Computed values

PdCo2Mn [#99]
functional: DFT-PBE
lattice constant a: 2.747 Å
lattice parameter c: 6.827 Å
mass density: 8.998 g cm⁻³
mean nearest-neighbour distance: 2.509 Å
minimum distance from Pd to its nearest neighbors: 2.681 Å
longest Pd–neighbour distance in the first coordination sphere: 2.747 Å

GeSnSSe [R3m], -1% biaxial strain in the (0001) plane
functional: DFT-PBEsol
theoretical E_g (direct): 0.208 eV

NaCrSe2 [R-3m], +1.5% uniaxial strain along [1-100]
functional: DFT-PBEsol
theoretical bandgap energy: 0.7 eV

hafnium(IV) silicate [#216], -2.4% [111] uniaxial strain
functional: DFT-PBEsol
average electronic part of the relative permittivity: 2.244
lowest zone-center optical phonon frequency (negative if imaginary): -25.12 cm⁻¹
lab value: unstrained HfSiO4 (phase not stated): electronic permittivity = 3.8

ordered PbS0.5Se0.5 [#166], at a pressure of 3 GPa
functional: DFT-PBEsol
volume per atom: 26 A^3/atom

ordered GaTe0.25Se0.75 [#156], +0.75% [1-100] uniaxial strain
functional: PET-OMAD-S+D3(BJ) (machine-learned potential)
volume per atom: 24 A^3/atom

NiCoFe [#44]
functional: EAM (force field)
volume per atom: 11 A^3/atom

AlBN2 [#160], ε_biax = -1% in the (0001) plane
functional: DFT-PBE
lowest zone-center optical phonon frequency (negative if imaginary): 304.4 cm⁻¹

Cu2OSe [#115], ε_biax = -1.6% in the (001) plane
functional: PET-OMat-S (machine-learned potential)
volume per atom: 15 A^3/atom

NbTl3Se4 [#217]
functional: DFT-PBE
remark: without LO-TO splitting
highest phonon wavenumber at q = 0 (without LO–TO splitting): 303 cm⁻¹

MoPdTe4 [#164], at the lattice parameters of PtMoTe4
functional: rev-vdW-DF2
D(E) averaged from about 0.2 eV below to about 0.2 eV above E_F: 0.659 states/eV per atom

KSbO3 [R-3], +4.5% shear strain between [0001] and [11-20]
functional: DFT (LDA)
conduction-band effective mass: 0.43 mₑ